Simulation summary

SrSc3Te6 (C2/m, No. 12) / DFT-PBEsol / mass density: 4.98 g/cc / energy above the lowest-energy combination of other phases: 41 meV atom⁻¹ / density of states at the Fermi level: 0.20 per eV per atom
Er4Pt3Ga (Pmm2, No. 25), (112) surface plane / DFT (r2SCAN) / γ_surf: 1.31 J/m2
LuIr3Si7 (R-3c, No. 167) / DFT (r2SCAN) / mass density: 9.54 g/cc / energy above the lowest-energy combination of other phases: -48 meV atom⁻¹ / cohesive energy: 6.05 eV/atom / density of states at the Fermi level: 0.02 per eV per atom
tetragonal BaMoO4, (101) surface plane / DFT (r2SCAN) / γ_surf: 0.54 J/m2
AuInSiTe4 (I-4, No. 82), temperature: 300, mass of: Au, mass: 107.9 / Boltzmann equation in r2SCAN, with Au's mass set to 107.9 / r2SCAN Boltzmann-transport lattice thermal conductivity κ_lat at 300 K, averaged over x, y and z, with the mass of one element artificially changed: 1.28 W/(m·K) / r2SCAN Boltzmann-transport lattice thermal conductivity κ_l along the best-conducting direction at 300 K after mass substitution on one element: 1.38 W/(m·K) / minimum over directions of the lattice thermal conductivity κ_l at 300 K from r2SCAN Boltzmann transport with mass substitution on one element: 1.09 W/(m·K) / ratio of maximum to minimum directional lattice thermal conductivity at 300 K from the Boltzmann transport equation with r2SCAN and an altered atomic mass for one element: 1.26 / κ_lat (avg., isotopically pure, 300 K, r2SCAN-BTE, mass of one element modified): 1.31 W/(m·K) / mean relative phonon linewidth at 300 K (BTE, r2SCAN, one element's mass changed): 3.15 %
SrMn(CO3)2 (P-31c, No. 163) / r2SCAN+U / net spin moment: 0.00 μB/atom
KBa3Bi3SnO12 (R-3m, No. 166) / r2SCAN+rVV10 / formation energy from the elements: -2.01 eV/atom
In7Sb3Te6 (F222, No. 22) / hybrid DFT (HSE06) / atomic volume: 36.7 Å3/atom
Ca4CoHf5Ti5TaO28 (P1, No. 1) / r2SCAN+rVV10 / theoretical electronic band gap: 1.96 eV
Ba11InSb3As6 (Iba2, No. 45) / DFT (r2SCAN) / net spin moment: 0.00 μB/atom
NbSe4 (P4/mcc, No. 124) / r2SCAN, from the optical spectrum / free-carrier plasma energy: 2.84 eV
AgBO2 (Cc), (100) surface / DFT (r2SCAN) / γ_surf: 0.41 J/m2
HfIrSn (F-43m, No. 216) / r2SCAN, with independent particles / extinction coefficient κ of the film at a wavelength of 193 nm: 2.59 / film refractive index at 193 nm: 1.97 / thickness for OD 3 at 193 nm: 41 nm
Sc2PSe (P4/mmm, No. 123) / DFT (r2SCAN) / atomic volume: 19.4 Å3/atom
ZnBe2Se2S (Imm2) / DFT (r2SCAN) / net spin moment: 0.00 μB/atom
BeGeN2 (I-42d, No. 122) / r2SCAN+rVV10 / formation energy from the elements: -0.83 eV/atom